- GaNaGeO4 (space group I-4), Al(Ga), substituted fraction x = 1/5: r2SCAN (remark: doubtful) substitution energy -3.11 eV
- Al4FeY (space group Pmma), Ti(Y), substituted fraction x = 1/4: r2SCAN substitution energy 1.44 eV